{"compound": "Cs2NaMnH6", "space_group": "P-3m1, no. 164", "method": "r2SCAN meta-GGA", "theoretical maximum gap around the Fermi energy [eV]": 1.149, "theoretical E_gap (HOMO-LUMO) [eV]": 0.728}